{"formula": "SiH2I2 adsorbed on fluorinated anatase TiO2(101), with 5.2 terminal F and 5.2 bridging F per nm²", "case": "coverage 0.86 per nm², reacted: split into SiH2FI (with F from the surface, unbound) and I (on Ti), 1 I-Si bond opened", "xc": "HSE06-D3//r2SCAN+rVV10", "remark": "not checked against measurements; other products may be lower", "reactive chemisorption energy, gas-phase reference (negative = exothermic) [eV]": -0.90}
{"formula": "HCOOH on GaN(0001) where each top Ga atom carries either NH2 (three in four) or NH3 (one in four)", "case": "coverage 0.95 per nm², reacted: split into CHO2 (unbound) and H (on N), 1 O-H bond opened", "xc": "r2SCAN+rVV10", "remark": "not checked against measurements; the slab has an unscreened polarization field; other products may be lower", "reactive chemisorption energy, gas-phase reference (negative = exothermic) [eV]": -0.88}